W₄Mn₅Cr₃Ge₂Si₂ (space group Fmm2, No. 42) by r²SCAN => V/N 12.5 Å^3/atom
InAl4P4As (space group Imm2) by r²SCAN (remark: doubtful) => electron effective mass 0.38 m₀